Computed values

| Crystal | Space group | Theory | Elastic constant C13 [GPa] | Elastic constant C33 [GPa] | Elastic constant C44 [GPa] | Poisson's ratio (Hill average) | Vickers hardness (empirical estimate) [GPa] | Longitudinal speed of sound in a polycrystal [km/s] | measured |
|---|---|---|---|---|---|---|---|---|---|
| wurtzite GaAs | P6<sub>3</sub>mc, No. 186 | r2SCAN | 27.16 | 174.8 | 37.12 | 0.236 | 7.042 | 5.058 | GaAs (F-43m): Poisson's ratio 0.24, Knoop hardness 750 kgf/mm² (50 g load), longitudinal speed of sound 5150 m/s |